DFT results

Task: estimate the LDA result for Hg2Ga2Se3Te (P3m1, No. 156) (remark: doubtful: it includes the strain energy of another functional's geometry).
Answer: heat of formation -0.2 eV per atom

Q: What does LAK give for CsRbSnBrI5 (Imm2, No. 44) (remark: doubtful: it includes the strain energy of another functional's geometry)?
A: The heat of formation is -1.3 eV per atom.